211 MAX phase Ti<sub>2</sub>AlC by r²SCAN, for the best-conducting or the mean polarisation (remark: above a zero of ε1 at 1.64 eV that is too damped to count) -> E<sub>pl</sub> of the lowest plasmon mode (best-conducting or average polarization) 16.83 eV
Sc4GeS2 (Cmcm) by r²SCAN+rVV10, for the best-conducting or the mean polarisation (remark: above a zero of ε1 at 1.82 eV that is too damped to count) -> E<sub>pl</sub> of the lowest plasmon mode (best-conducting or average polarization) 17.51 eV
YZr<sub>3</sub>Ir<sub>2</sub> (Pmc2<sub>1</sub>) by r²SCAN, for the best-conducting or the mean polarisation (remark: above a zero of ε1 at 1.07 eV that is too damped to count) -> E<sub>pl</sub> of the lowest plasmon mode (best-conducting or average polarization) 14.33 eV
Mg<sub>2</sub>ZrN<sub>2</sub> (P-3m1) by r²SCAN, for the best-conducting or the mean polarisation (remark: above a zero of ε1 at 2.47 eV that is too damped to count) -> E<sub>pl</sub> of the lowest plasmon mode (best-conducting or average polarization) 12.37 eV
Pr<sub>2</sub>Cu<sub>5</sub>Al<sub>5</sub> (Pmmm) by r²SCAN, for the best-conducting or the mean polarisation (remark: above a zero of ε1 at 1.16 eV that is too damped to count) -> E<sub>pl</sub> of the lowest plasmon mode (best-conducting or average polarization) 14.26 eV
Hf<sub>2</sub>Ti<sub>3</sub>C<sub>4</sub> (C2/m) by r²SCAN, for the best-conducting or the mean polarisation (remark: above a zero of ε1 at 1.24 eV that is too damped to count) -> E<sub>pl</sub> of the lowest plasmon mode (best-conducting or average polarization) 21.37 eV
Ta<sub>2</sub>Cr<sub>2</sub>C<sub>3</sub> (C2/m) by r²SCAN, for the best-conducting or the mean polarisation (remark: above a zero of ε1 at 0.29 eV that is too damped to count) -> E<sub>pl</sub> of the lowest plasmon mode (best-conducting or average polarization) 23.01 eV
alpha-Zr<sub>5</sub>Si<sub>4</sub> by r²SCAN, for the best-conducting or the mean polarisation (remark: above a zero of ε1 at 1.00 eV that is too damped to count) -> E<sub>pl</sub> of the lowest plasmon mode (best-conducting or average polarization) 17.78 eV
Ti<sub>4</sub>SiN<sub>3</sub> (P6<sub>3</sub>/mmc) by r²SCAN, for the best-conducting or the mean polarisation (remark: above a zero of ε1 at 3.34 eV that is too damped to count) -> E<sub>pl</sub> of the lowest plasmon mode (best-conducting or average polarization) 14.13 eV
CrIrO<sub>4</sub> (Cmmm), wavelength: 633, thickness: 10 by r²SCAN, for the best-conducting or the mean polarisation (remark: above a zero of ε1 at 0.68 eV that is too damped to count) -> E<sub>pl</sub> of the lowest plasmon mode (best-conducting or average polarization) 11.70 eV
Hf<sub>3</sub>AlC (Cmcm) by r²SCAN, for the best-conducting or the mean polarisation (remark: above a zero of ε1 at 1.69 eV that is too damped to count) -> E<sub>pl</sub> of the lowest plasmon mode (best-conducting or average polarization) 18.21 eV
Ni<sub>5</sub>B<sub>3</sub> (I4/mcm) by r²SCAN, for the best-conducting or the mean polarisation (remark: above a zero of ε1 at 3.39 eV that is too damped to count) -> E<sub>pl</sub> of the lowest plasmon mode (best-conducting or average polarization) 10.67 eV
Sc<sub>2</sub>AsTe (R-3m) by r²SCAN+rVV10, for the best-conducting or the mean polarisation (remark: above a zero of ε1 at 1.14 eV that is too damped to count) -> E<sub>pl</sub> of the lowest plasmon mode (best-conducting or average polarization) 17.12 eV
Sm<sub>2</sub>RhCu (P2<sub>1</sub>/m) by r²SCAN, for the best-conducting or the mean polarisation (remark: above a zero of ε1 at 1.63 eV that is too damped to count) -> E<sub>pl</sub> of the lowest plasmon mode (best-conducting or average polarization) 12.30 eV
Fe<sub>2</sub>Zn<sub>3</sub> (I4/mmm) by r²SCAN, for the best-conducting or the mean polarisation (remark: above a zero of ε1 at 4.85 eV that is too damped to count) -> E<sub>pl</sub> of the lowest plasmon mode (best-conducting or average polarization) 14.38 eV
MgCu4Sn-type NdMgNi<sub>4</sub> by r²SCAN, for the best-conducting or the mean polarisation (remark: above a zero of ε1 at 0.41 eV that is too damped to count) -> E<sub>pl</sub> of the lowest plasmon mode (best-conducting or average polarization) 10.86 eV